Relaxed structures from a DFT study of an N vacancy near the interface of Si3N4 on the polar faces of Al0.25Ga0.75N

They can include metastable forms and reference structures, such as a clean host or a free molecule. Learned potentials proposed many of the starting structures, and made any amorphous part.

A periodic cell (Al20Ga55H21N145Si50, charge +2, net moment 1 μB), relaxed in r2SCAN:
291
Lattice="11.4786 0 0 -0.4415 11.4701 0 -0.3003 -0.2072 23.7841" pbc="T T T"
H 7.26 10.317 0.015
N 10.192 1.205 0.471
N 0.036 6.636 0.546
N 9.175 4.415 0.688
N 6.985 1.986 0.781
N 3.826 2.722 0.833
N 0.741 3.532 0.846
N 6.08 5.033 0.768
N 2.118 8.897 0.849
N 10.558 9.681 0.819
N 4.297 11.085 0.772
N 1.63 0.423 0.947
N 8.3 7.374 0.922
N 5.238 8.045 0.906
N 3.085 5.815 0.991
N 7.461 10.426 0.999
Ga 8.739 2.499 1.23
Al 0.397 1.683 1.347
Ga 10.136 7.858 1.326
Al 9.243 10.971 1.298
Ga 6.531 0.282 1.412
Ga 3.356 0.898 1.429
Ga 5.683 3.192 1.391
Ga 10.948 4.888 1.41
Ga 7.827 5.574 1.438
Ga 1.769 7.055 1.385
Al 0.834 10.193 1.403
Ga 2.57 4.093 1.458
Al 4.76 6.276 1.451
Ga 6.981 8.637 1.532
Ga 3.899 9.335 1.485
N 8.786 2.512 3.247
N 9.223 10.938 3.223
N 0.351 1.758 3.269
N 10.962 4.864 3.345
N 10.097 7.842 3.299
N 0.857 10.079 3.319
N 6.524 0.204 3.364
N 3.488 0.954 3.379
N 5.656 3.319 3.353
N 2.571 4.05 3.409
N 7.818 5.544 3.365
N 4.82 6.329 3.376
N 1.709 7.11 3.414
N 6.942 8.613 3.445
N 3.892 9.318 3.416
Ga 1.682 0.448 3.902
Ga 10.092 1.239 3.929
Ga 6.991 2.01 3.915
Ga 9.187 4.28 3.932
Al 3.038 5.822 3.902
Ga 10.543 9.657 3.91
Ga 3.901 2.749 3.981
Ga 0.803 3.515 3.951
Al 6.08 5.052 3.965
Ga 8.319 7.339 3.957
Al 5.213 8.078 4.005
Al 2.135 8.867 3.984
Ga 7.451 10.434 3.954
Ga 4.342 11.144 4.02
Ga -0.057 6.628 4.057
N 2.995 5.832 5.843
N 1.696 0.456 5.883
N 10.098 1.215 5.888
N 6.98 1.949 5.893
N 3.892 2.746 5.929
N 0.778 3.538 5.915
N 9.231 4.28 5.891
N 6.102 5.032 5.854
N 8.342 7.342 5.899
N 5.194 8.122 5.89
N 2.176 8.868 5.892
N 10.545 9.639 5.867
N 7.424 10.447 5.911
N 4.371 11.13 5.977
Al 6.548 0.205 6.522
Ga 8.743 2.463 6.508
Ga 5.666 3.247 6.53
Ga 2.574 4.038 6.526
Al 10.928 4.653 6.546
Ga 7.862 5.548 6.491
Ga 4.793 6.313 6.514
Al 1.857 7.143 6.507
Ga 10.119 7.859 6.482
Ga 6.981 8.641 6.495
Al 3.916 9.379 6.52
Ga 0.83 10.151 6.545
Ga 9.207 10.903 6.535
Ga 3.455 0.958 6.558
Ga 0.385 1.709 6.554
N 6.538 0.203 8.428
N 8.759 2.489 8.449
N 10.989 4.784 8.401
N 7.822 5.541 8.425
N 1.721 7.081 8.36
N 10.118 7.885 8.426
N 6.948 8.612 8.438
N 3.922 9.317 8.408
N 3.422 0.99 8.524
N 0.417 1.691 8.524
N 5.631 3.272 8.492
N 2.611 3.994 8.486
N 4.822 6.304 8.475
N 0.848 10.182 8.514
N 9.215 10.899 8.484
Ga 9.181 4.297 9.028
Al 6.104 5.019 9.048
Ga -0.043 6.593 9.018
Ga 8.316 7.346 8.995
Al 5.225 8.081 9.024
Ga 10.087 1.22 9.108
Ga 6.98 1.983 9.087
Al 3.902 2.739 9.099
Ga 0.848 3.497 9.133
Ga 3.026 5.793 9.092
Ga 2.156 8.86 9.111
Ga 7.43 10.396 9.076
Ga 4.312 11.126 9.062
Al 1.719 0.444 9.168
Ga 10.562 9.681 9.173
N 9.196 4.302 10.944
N 6.129 4.992 10.945
N -0.015 6.629 10.935
N 8.35 7.372 10.904
N 5.211 8.073 10.911
N 3.906 2.748 11.007
N 2.965 5.822 11.048
N 7.433 10.399 11.036
N 4.264 11.035 11.003
N 1.684 0.441 11.091
N 10.071 1.284 11.051
N 7.041 1.969 11.06
N 0.819 3.486 11.131
N 2.179 8.788 11.072
N 10.559 9.738 11.189
Ga 10.963 4.859 11.525
Ga 6.469 0.152 11.581
Al 8.789 2.567 11.576
Ga 5.678 3.217 11.617
Ga 7.866 5.615 11.575
Ga 4.79 6.265 11.551
Ga 10.097 7.891 11.594
Ga 6.987 8.586 11.551
Al 3.929 9.255 11.601
Ga 3.474 0.943 11.712
Al 0.35 1.693 11.655
Al 1.666 7.059 11.673
Ga 9.133 11.01 11.748
Ga 2.611 4.029 11.752
Ga 0.938 10.102 11.86
H 0.234 1.529 13.237
H 3.695 1.109 13.285
N 6.112 0.002 13.415
N 8.937 2.942 13.381
N 10.777 5.201 13.445
N 6.973 8.277 13.439
N 8.06 5.768 13.492
N 4.987 6.107 13.459
N 9.988 7.813 13.486
N 1.401 7.119 13.55
N 4.051 8.687 13.55
N 5.592 3.134 13.748
N 2.992 4.234 13.695
N 9.04 -0.014 13.792
N 1.557 9.807 13.806
H 6.575 3.377 13.934
H -0.037 4.532 13.866
Si 9.134 4.563 13.934
H 4.252 9.623 13.943
Si 8.39 7.415 14.005
Si 5.484 7.628 14.044
Si -0.224 6.837 14.117
Si 4.619 4.651 14.241
H 0.45 2.674 14.293
Si 2.38 8.333 14.319
H 9.342 10.964 14.347
Si 5.657 1.333 14.444
Si 6.979 11.165 14.476
Si 8.857 1.712 14.555
N 0.537 3.418 15.001
N 7.285 1.371 15.145
Si 0.892 10.598 15.1
Si 2.128 3.955 15.168
N 1.535 0.807 15.357
N 10.67 10.657 15.526
N 9.186 4.325 15.604
N 3.319 2.798 15.74
N 8.46 7.86 15.709
N 4.667 0.508 15.752
N 10.106 1.845 15.76
N 5.685 7.658 15.752
N 6.587 10.176 15.785
N -0.39 6.799 15.866
Si 10.6 3.47 16.036
N 4.736 4.847 15.96
N 2.807 8.046 16.006
Si -0.098 0.812 16.131
Si 3.031 1.178 16.112
H 9.019 5.12 16.207
N 1.951 5.294 16.26
Si 7.034 8.589 16.3
Si 4.372 7.948 16.748
N 1.282 10.026 16.739
Si 9.798 7.593 16.752
Si 5.277 10.881 16.777
H 6.448 2.083 16.935
Si 4.574 3.373 16.865
Si 0.483 5.775 17.018
Si 3.45 5.424 17.064
Si -0.368 10.204 17.149
N 4.237 9.6 17.366
N 11.075 4.223 17.468
Si 2.503 9.176 17.454
N 5.709 2.374 17.582
H 6.812 6.05 17.693
N 2.599 1.373 17.763
N 10.294 8.925 17.79
N -0.13 0.327 17.857
N 9.398 6.441 17.945
N 6.852 0.131 18.028
N 3.491 4.011 18.04
N 4.066 6.721 17.957
N 7.078 8.773 18.009
H 1.938 0.68 18.096
N 0.6 6.763 18.447
H 8.741 2.149 18.513
Si 7.926 5.999 18.653
Si 7.372 10.368 18.736
Si 2.669 2.737 18.799
Si 10.061 3.896 18.913
Si 5.918 1.28 19.024
N 9.649 2.215 18.967
N 8.357 4.435 19.2
Si 10.562 6.523 19.235
N 2.108 8.86 19.185
Si 10.363 0.694 19.274
N 8.979 10.683 19.351
Si 10.108 9.306 19.497
Si 6.503 8.134 19.579
Si 4.278 6.296 19.689
N 4.981 -0.056 19.81
N 1.302 3.037 19.821
Si 1.603 7.281 19.798
N 10.932 4.987 19.936
N 3.827 2.307 19.961
N 5.42 4.91 20.011
N 2.565 5.868 20.121
N 7.497 6.868 20.106
N 4.893 7.937 20.131
N 6.404 2.486 20.235
N 9.896 7.783 20.176
N 6.642 9.764 20.175
N 2.14 0.337 20.344
Si 7.116 4.052 20.301
N -0.027 9.899 20.446
Si 1.716 10.079 20.426
Si 1.125 4.664 20.474
Si 3.772 0.747 20.647
Si 4.897 3.378 20.616
Si 4.782 9.746 20.661
Si 1.123 1.604 20.909
N 10.984 0.946 20.993
H -0.39 10.708 20.968
Si 8.691 7.384 21.33
N 0.705 7.378 21.417
H 0.167 8.244 21.377
N 3.133 9.895 21.523
Si 7.259 10.105 21.776
N 8.363 0.294 22.008
N 7.344 4.333 22.04
N 0.777 4.838 22.189
N 9.547 6.039 22.221
N 8.203 8.756 22.184
H 7.557 0.843 22.332
N 4.066 0.954 22.326
N 4.5 3.658 22.267
N 5.527 10.159 22.262
Si 9.802 1.265 22.369
N 1.659 2.304 22.397
N 10.104 3.046 22.379
H 5.463 6.15 22.392
Si -0.164 6.25 22.502
Si 8.956 4.415 22.693
Si 5.759 4.761 22.798
Si 4.044 10.839 22.807
Si 3.416 2.422 22.896
Si 0.363 3.36 22.901
H 1.888 8.655 23.61
H 10.203 9.445 23.578
H 7.947 7.327 23.695
H 4.968 7.893 23.668

A periodic cell (Al20Ga55H21N145Si50, charge -4, net moment 1 μB), relaxed in r2SCAN:
291
Lattice="11.4786 0 0 -0.4415 11.4701 0 -0.3003 -0.2072 23.7841" pbc="T T T"
H 7.38 10.399 0.057
N 0.055 6.613 0.517
N 10.097 1.216 0.73
N 9.158 4.385 0.674
N 6.961 1.982 0.807
N 3.82 2.704 0.818
N 0.763 3.487 0.817
N 6.093 5.017 0.759
N 2.117 8.923 0.804
N 4.296 11.079 0.777
N 3.123 5.782 0.865
N 8.331 7.368 0.943
N 5.247 8.038 0.906
N 10.536 9.674 0.888
N 1.61 0.425 0.983
N 7.468 10.423 1.06
Ga 8.716 2.474 1.32
Ga 1.821 7.047 1.325
Ga 6.529 0.279 1.45
Al 0.357 1.673 1.41
Ga 5.668 3.186 1.413
Ga 2.564 4.099 1.438
Ga 10.951 4.84 1.379
Ga 7.847 5.568 1.448
Al 4.761 6.261 1.439
Ga 10.178 7.828 1.417
Al 0.819 10.191 1.436
Al 9.238 10.973 1.446
Ga 3.337 0.895 1.45
Ga 3.893 9.326 1.493
Ga 6.997 8.624 1.555
N 0.35 1.763 3.324
N 8.749 2.518 3.319
N 10.943 4.812 3.258
N 1.821 7.148 3.256
N 0.849 10.081 3.34
N 9.224 10.907 3.335
N 6.519 0.212 3.394
N 3.477 0.968 3.395
N 5.638 3.334 3.368
N 2.559 4.076 3.391
N 7.815 5.553 3.367
N 4.825 6.335 3.359
N 10.156 7.786 3.361
N 3.908 9.343 3.41
N 6.953 8.61 3.459
Ga 1.663 0.447 3.944
Al 3.028 5.857 3.917
Ga 10.079 1.244 3.979
Ga 6.972 2.025 3.966
Ga 3.873 2.777 3.994
Ga 0.771 3.555 3.988
Ga 9.203 4.301 3.96
Al 6.084 5.072 3.981
Ga 8.367 7.341 4.016
Al 5.216 8.088 4.012
Al 2.137 8.856 3.973
Ga 10.553 9.588 4.01
Ga 7.442 10.428 4.011
Ga 4.332 11.156 4.044
Ga 0.109 6.521 4.211
N 2.978 5.887 5.845
N 1.661 0.479 5.915
N 10.068 1.232 5.93
N 6.938 1.97 5.929
N 3.854 2.784 5.935
N 0.715 3.603 5.948
N 9.179 4.284 5.904
N 6.08 5.068 5.866
N 8.3 7.393 5.934
N 5.172 8.161 5.89
N 2.187 8.924 5.872
N 10.509 9.609 5.943
N 7.392 10.478 5.956
N 4.351 11.164 5.995
Al 1.613 7.173 6.393
Ga 8.725 2.506 6.522
Ga 5.635 3.29 6.538
Ga 2.517 4.102 6.516
Al 10.873 4.953 6.494
Ga 7.866 5.6 6.499
Ga 4.744 6.355 6.511
Ga 6.97 8.655 6.515
Al 3.884 9.398 6.522
Al 6.522 0.234 6.551
Ga 3.421 0.99 6.564
Ga 0.352 1.78 6.565
Ga 10.239 7.659 6.649
Ga 0.793 10.136 6.553
Ga 9.207 10.893 6.558
N 1.699 7.117 8.338
N 10.976 4.801 8.435
N 7.805 5.593 8.441
N 3.897 9.365 8.415
N 6.511 0.247 8.451
N 3.402 1.034 8.527
N 0.396 1.724 8.539
N 8.723 2.535 8.472
N 5.607 3.322 8.496
N 2.592 4.035 8.481
N 4.802 6.361 8.47
N 6.91 8.663 8.465
N 0.826 10.219 8.535
N 9.186 10.961 8.514
N 10.039 8.001 8.638
Ga 9.177 4.349 9.024
Al 6.084 5.082 9.033
Ga -0.088 6.65 8.98
Ga 8.277 7.401 9.047
Al 5.195 8.132 9.031
Ga 10.062 1.275 9.11
Ga 6.95 2.029 9.109
Al 3.877 2.791 9.102
Ga 0.82 3.545 9.127
Ga 2.989 5.85 9.064
Ga 2.124 8.873 9.092
Ga 7.408 10.441 9.092
Ga 4.286 11.168 9.071
Al 1.696 0.478 9.158
Ga 10.531 9.747 9.223
N 6.105 5.081 10.905
N -0.023 6.663 10.942
N 5.194 8.149 10.919
N 3.89 2.797 10.992
N 9.168 4.342 10.96
N 2.95 5.87 11.018
N 8.306 7.406 10.966
N 4.245 11.094 11.006
N 1.659 0.476 11.073
N 10.047 1.328 11.059
N 7.009 2.011 11.079
N 0.809 3.515 11.142
N 2.169 8.831 11.075
N 7.417 10.449 11.05
N 10.548 9.795 11.255
Ga 10.955 4.892 11.502
Ga 4.762 6.335 11.539
Ga 6.442 0.196 11.625
Al 0.336 1.728 11.642
Al 8.758 2.604 11.575
Ga 5.655 3.313 11.639
Ga 7.825 5.646 11.588
Ga 10.087 7.923 11.58
Ga 6.968 8.643 11.578
Al 3.912 9.322 11.61
Ga 3.443 1.009 11.711
Al 1.658 7.091 11.659
Ga 2.602 4.083 11.776
Ga 9.119 11.054 11.767
Ga 0.932 10.146 11.859
H 0.221 1.51 13.22
H 3.632 1.082 13.28
N 8.937 2.944 13.385
N 10.791 5.204 13.444
N 4.913 6.271 13.439
N 5.66 11.306 13.446
N 5.658 3.518 13.545
N 8.068 5.78 13.512
N 1.403 7.155 13.542
N 9.998 7.816 13.493
N 7 8.331 13.474
N 2.968 4.318 13.645
N 4.057 8.783 13.571
N 9.035 -0.025 13.789
H 6.618 3.707 13.822
H -0.012 4.534 13.846
N 1.585 9.821 13.803
Si 9.145 4.565 13.926
H 4.225 9.735 13.938
Si 8.401 7.423 14.005
Si 5.48 7.719 14.045
Si 4.592 4.757 14.14
Si -0.206 6.841 14.102
H 0.47 2.645 14.26
Si 2.403 8.345 14.305
H 9.352 10.96 14.32
Si 5.527 1.18 14.479
Si 8.814 1.698 14.543
Si 6.978 11.118 14.495
N 0.583 3.377 14.977
N 7.257 1.314 15.124
Si 2.215 3.878 15.094
Si 0.918 10.581 15.096
N 1.537 0.78 15.36
N 10.69 10.607 15.491
N 9.222 4.31 15.595
N 10.109 1.821 15.716
N 3.384 2.692 15.685
N 8.48 7.837 15.724
N 5.699 7.65 15.76
N 6.614 10.147 15.837
N 4.619 0.301 15.858
N 4.718 4.835 15.897
N -0.361 6.779 15.862
Si 10.641 3.437 15.991
N 2.826 8.032 16.002
Si -0.097 0.779 16.079
Si 3.037 1.132 16.146
H 9.091 5.108 16.201
N 1.976 5.223 16.249
Si 7.053 8.561 16.32
Si 9.829 7.566 16.747
N 1.301 9.998 16.745
Si 4.59 3.317 16.753
Si 4.382 7.889 16.76
Si 5.266 10.789 16.832
H 6.44 1.985 16.872
Si 3.48 5.357 17.035
Si 0.524 5.728 16.992
Si -0.358 10.18 17.121
N -0.388 4.195 17.436
N 5.734 2.331 17.529
Si 2.521 9.134 17.455
N 4.267 9.493 17.46
H 6.832 6.032 17.682
N -0.146 0.299 17.784
N 2.582 1.338 17.777
N 10.324 8.897 17.786
N 9.417 6.416 17.939
N 3.572 3.968 18.014
N 4.075 6.659 17.951
N 7.103 8.732 18.033
N 6.859 0.084 18.052
H 2.006 0.621 18.189
H 8.747 2.144 18.302
N 0.623 6.717 18.436
Si 7.944 5.978 18.643
N 9.612 2.194 18.834
Si 2.737 2.719 18.757
Si 7.392 10.336 18.754
Si 10.063 3.865 18.862
Si 5.916 1.266 18.996
Si 10.374 0.705 19.188
N 8.367 4.417 19.183
Si 10.586 6.483 19.226
N 2.111 8.817 19.193
N 9.001 10.663 19.321
Si 10.128 9.288 19.495
Si 6.523 8.098 19.593
Si 4.292 6.248 19.672
N 5.012 -0.106 19.818
N 1.391 3.043 19.785
Si 1.617 7.239 19.793
N 3.898 2.246 19.915
N 10.945 4.933 19.905
N 5.443 4.877 20.009
N 2.585 5.839 20.125
N 7.516 6.827 20.103
N 4.914 7.889 20.137
N 6.438 2.456 20.214
N 9.912 7.753 20.166
N 6.674 9.72 20.2
N 2.187 0.293 20.328
Si 7.136 4.024 20.29
Si 1.729 10.044 20.432
Si 1.149 4.625 20.463
N -0.018 9.883 20.457
Si 3.806 0.706 20.64
Si 4.927 3.34 20.602
Si 4.803 9.711 20.671
N 11.04 0.987 20.764
Si 1.148 1.585 20.818
H -0.362 10.765 20.877
Si 8.717 7.323 21.33
N 0.712 7.324 21.401
H 0.174 8.191 21.375
N 3.149 9.85 21.534
Si 7.286 10.046 21.814
N 7.354 4.291 22.026
N 8.439 0.184 22.091
N 4.514 3.616 22.247
N 0.771 4.774 22.168
N 9.559 5.968 22.194
N 8.208 8.675 22.195
H 7.65 0.798 22.319
N 4.091 0.922 22.317
N 1.686 2.26 22.335
N 5.539 10.113 22.275
N 10.119 2.955 22.404
H 5.478 6.106 22.376
Si 9.97 1.089 22.497
Si -0.157 6.192 22.503
Si 8.969 4.328 22.693
Si 5.772 4.721 22.795
Si 4.061 10.811 22.819
Si 3.413 2.386 22.883
Si 0.36 3.272 22.877
H 1.893 8.749 23.568
H 10.154 9.458 23.65
H 8.007 7.343 23.717
H 4.985 7.899 23.67

A periodic cell (Al20Ga55H21N145Si50, charge -3), relaxed in r2SCAN:
291
Lattice="11.4786 0 0 -0.4415 11.4701 0 -0.3003 -0.2072 23.7841" pbc="T T T"
H 7.33 10.34 0.015
N 10.217 1.19 0.481
N 0.079 6.629 0.517
N 9.201 4.404 0.678
N 7.014 1.979 0.761
N 3.852 2.707 0.823
N 0.766 3.524 0.834
N 6.127 5.018 0.75
N 3.16 5.78 0.83
N 2.158 8.932 0.764
N 10.582 9.664 0.826
N 4.327 11.088 0.77
N 1.645 0.425 0.93
N 8.353 7.371 0.928
N 5.278 8.043 0.878
N 7.499 10.426 1.004
Ga 8.76 2.499 1.254
Ga 1.869 7.058 1.274
Al 9.282 10.956 1.34
Ga 6.561 0.28 1.423
Ga 3.37 0.894 1.437
Al 0.421 1.687 1.37
Ga 5.71 3.184 1.392
Ga 2.603 4.109 1.433
Ga 10.982 4.893 1.419
Ga 7.865 5.574 1.446
Al 4.795 6.266 1.415
Ga 10.197 7.836 1.392
Al 0.857 10.19 1.398
Ga 7.021 8.629 1.534
Ga 3.928 9.33 1.472
N 8.807 2.519 3.245
N 1.882 7.159 3.201
N 9.256 10.924 3.245
N 0.369 1.777 3.276
N 5.672 3.325 3.339
N 10.989 4.886 3.317
N 4.863 6.334 3.329
N 10.17 7.797 3.331
N 0.871 10.085 3.301
N 6.549 0.218 3.359
N 3.496 0.965 3.372
N 2.586 4.076 3.373
N 7.843 5.547 3.357
N 6.976 8.617 3.431
N 3.937 9.35 3.385
Ga 1.685 0.451 3.925
Ga 7.009 2.024 3.937
Al 3.077 5.851 3.884
Al 2.171 8.868 3.938
Ga 10.11 1.237 3.951
Ga 3.902 2.77 3.979
Ga 0.801 3.566 3.98
Ga 9.231 4.302 3.95
Al 6.106 5.062 3.966
Ga 8.371 7.343 3.992
Al 5.238 8.089 3.993
Ga 10.572 9.599 3.973
Ga 7.472 10.435 3.977
Ga 4.36 11.161 4.026
Ga 0.188 6.63 4.149
N 6.087 5.042 5.843
N 3.035 5.847 5.803
N 2.172 8.888 5.837
N 1.657 0.476 5.881
N 10.08 1.208 5.891
N 6.962 1.965 5.889
N 3.861 2.765 5.908
N 0.708 3.646 5.929
N 9.201 4.28 5.888
N 8.238 7.37 5.902
N 5.166 8.153 5.863
N 10.517 9.533 5.91
N 7.41 10.47 5.917
N 4.358 11.15 5.965
Al 1.721 7.107 6.334
Al 6.533 0.227 6.536
Ga 8.736 2.485 6.522
Ga 5.64 3.268 6.538
Ga 2.537 4.079 6.518
Ga 7.848 5.569 6.499
Ga 4.776 6.342 6.507
Ga 6.946 8.661 6.509
Al 3.878 9.387 6.508
Ga 0.791 10.125 6.533
Ga 3.426 0.977 6.562
Ga 0.352 1.788 6.55
Al 10.85 4.923 6.591
Ga 10.09 7.593 6.626
Ga 9.222 10.861 6.551
N 1.655 7.093 8.264
N 6.508 0.241 8.423
N 7.795 5.577 8.43
N 6.902 8.653 8.449
N 3.88 9.346 8.387
N 3.391 1.022 8.501
N 0.383 1.724 8.495
N 8.715 2.519 8.457
N 5.604 3.306 8.48
N 2.583 4.017 8.464
N 10.959 4.778 8.475
N 4.787 6.352 8.452
N 0.815 10.194 8.486
N 9.185 10.941 8.491
N 10.039 7.969 8.576
Al 6.066 5.067 9.041
Ga -0.099 6.628 9.008
Ga 8.263 7.388 9.05
Al 5.18 8.126 9.034
Al 1.679 0.464 9.141
Ga 10.061 1.259 9.11
Ga 6.935 2.014 9.127
Al 3.873 2.769 9.136
Ga 0.823 3.518 9.148
Ga 9.15 4.323 9.053
Ga 2.971 5.831 9.058
Ga 2.111 8.859 9.073
Ga 7.396 10.438 9.09
Ga 4.271 11.162 9.089
Ga 10.53 9.726 9.212
N 6.098 5.094 10.898
N -0.041 6.653 10.947
N 5.18 8.137 10.916
N 1.538 0.437 10.989
N 10.015 1.323 11.047
N 3.892 2.826 10.994
N 9.148 4.329 10.975
N 2.924 5.869 11.002
N 8.299 7.404 10.959
N 7.411 10.442 11.039
N 4.252 11.062 10.984
N 6.987 2.003 11.093
N 0.791 3.499 11.141
N 2.147 8.819 11.055
N 10.523 9.759 11.227
Ga 10.946 4.871 11.509
Ga 4.741 6.33 11.542
Ga 6.4 0.177 11.618
Al 0.32 1.697 11.641
Al 8.731 2.587 11.594
Ga 7.806 5.644 11.583
Ga 10.071 7.913 11.595
Ga 6.95 8.643 11.574
Al 3.896 9.332 11.595
Ga 5.625 3.318 11.68
Al 1.648 7.085 11.664
Ga 9.112 11.041 11.74
Ga 2.608 4.051 11.779
Ga 0.92 10.164 11.831
Ga 3.32 0.982 12.028
H 0.162 1.474 13.223
N 8.951 2.927 13.403
N 10.783 5.197 13.45
N 4.844 6.328 13.448
N 5.691 11.189 13.445
N 5.734 3.69 13.546
N 8.062 5.775 13.508
N 1.391 7.139 13.546
N 9.983 7.812 13.505
N 6.99 8.341 13.482
N 4.013 8.815 13.576
H 6.635 4.131 13.708
N 2.955 4.324 13.658
N 9.055 -0.041 13.798
H 4.545 1.753 13.765
H -0.021 4.527 13.85
N 1.495 9.791 13.835
Si 9.138 4.556 13.928
H 4.168 9.777 13.916
Si 8.384 7.416 14.008
Si 5.444 7.758 14.042
Si 4.575 4.795 14.142
Si -0.216 6.835 14.105
H 0.444 2.621 14.276
Si 2.368 8.349 14.308
H 9.381 10.96 14.325
Si 5.549 1.012 14.487
Si 7.016 11.042 14.482
Si 8.794 1.681 14.552
N 0.56 3.356 14.992
N 7.227 1.268 15.098
Si 2.199 3.864 15.092
Si 0.873 10.583 15.127
N 1.501 0.779 15.419
N 9.211 4.32 15.6
N 10.651 10.621 15.574
N 3.364 2.686 15.708
N 8.467 7.819 15.734
N 10.063 1.813 15.779
N 5.68 7.653 15.762
N 4.621 0.278 15.87
N 4.68 4.848 15.921
N -0.376 6.776 15.874
N 6.637 10.132 15.867
Si 10.616 3.431 16
N 2.806 8.039 16.016
Si -0.125 0.79 16.149
Si 3.025 1.126 16.159
H 9.08 5.121 16.2
N 1.944 5.21 16.259
Si 7.043 8.537 16.329
Si 4.56 3.325 16.765
Si 9.818 7.564 16.753
Si 4.364 7.879 16.762
N 1.287 10.007 16.784
Si 5.269 10.767 16.84
H 6.4 1.981 16.86
Si 3.442 5.352 17.048
Si 0.502 5.719 16.997
Si -0.361 10.184 17.181
N 5.706 2.323 17.534
N 11.065 4.175 17.459
Si 2.515 9.132 17.461
N 4.267 9.482 17.483
H 6.812 6.03 17.702
N 2.598 1.312 17.811
N 10.309 8.892 17.816
N -0.154 0.298 17.892
N 3.53 3.962 18.04
N 9.405 6.416 17.951
N 4.042 6.658 17.965
N 7.104 8.713 18.046
N 6.867 0.078 18.06
H 2.005 0.596 18.201
N 0.61 6.711 18.447
H 8.77 2.102 18.462
Si 7.935 5.973 18.651
Si 2.685 2.709 18.775
Si 7.384 10.318 18.753
Si 10.062 3.857 18.893
Si 5.926 1.259 18.982
N 9.63 2.177 19.001
N 8.356 4.403 19.184
Si 10.573 6.482 19.228
N 2.1 8.817 19.209
Si 10.358 0.66 19.298
N 8.982 10.638 19.394
Si 10.119 9.267 19.514
Si 6.503 8.086 19.598
Si 4.272 6.246 19.672
N 4.98 -0.077 19.808
N 1.3 3.001 19.81
Si 1.609 7.235 19.795
N 10.926 4.943 19.928
N 3.798 2.291 19.995
N 5.434 4.883 20.017
N 2.564 5.822 20.133
N 7.506 6.824 20.12
N 6.398 2.459 20.207
N 9.91 7.74 20.183
N 4.896 7.885 20.15
N 6.639 9.72 20.189
Si 7.118 4.021 20.285
N 2.144 0.292 20.379
Si 1.723 10.037 20.446
Si 1.124 4.622 20.46
N -0.024 9.862 20.481
Si 3.777 0.728 20.646
Si 4.899 3.352 20.6
Si 4.786 9.719 20.658
Si 1.134 1.58 20.906
N 10.994 0.916 21.01
H -0.382 10.683 20.986
Si 8.704 7.343 21.331
N 0.716 7.341 21.414
H 0.182 8.21 21.378
N 3.148 9.859 21.538
Si 7.267 10.07 21.78
N 8.378 0.259 22.03
N 7.366 4.289 22.024
N 0.773 4.807 22.172
N 9.556 6.004 22.215
N 8.215 8.722 22.177
N 4.081 0.93 22.323
N 4.53 3.629 22.26
N 5.538 10.134 22.264
H 7.582 0.795 22.395
Si 9.82 1.236 22.393
N 1.679 2.286 22.389
N 10.118 3.014 22.38
H 5.501 6.119 22.375
Si -0.154 6.223 22.502
Si 8.972 4.382 22.692
Si 5.787 4.731 22.788
Si 4.064 10.824 22.812
Si 3.437 2.404 22.891
Si 0.379 3.335 22.9
H 1.943 8.765 23.528
H 5.012 7.904 23.643
H 10.205 9.409 23.589
H 8.019 7.329 23.702
